With transition-state theory on HSE06-D3(BJ)//r2SCAN+rVV10, we obtain for the reaction [C2H3O2]* + Ti(NMe2)4 → NMe2* + [C2H3O2]Ti(NMe2)3 (Ti(NMe2)4 = tetrakis(dimethylamido)titanium) at a full inhibitor layer of acetic acid (bound by AcOH + OH* → C2H3O2* + H2O; 3.4 per nm²) on amorphous SiO2 with 4.1 OH per nm² (1.45 nm² cell, gas at 10 Pa) (remark: not checked against measurements; from a constrained structure, not a true saddle; one patch of a glass that a learned potential made; the slab has a lower form; with estimated vibrations) an Arrhenius activation energy at 250 °C, relative to the adsorbed state of 0.86 eV, a log10 of the first-order rate constant for reaction of the adsorbed species, in s⁻¹, at 250 °C of 0.1, a log k_b (base 10, backward reaction, s⁻¹) at 250 °C of 11.2 and a lg of the reactive collision probability at the surface at 250 °C of -12.6.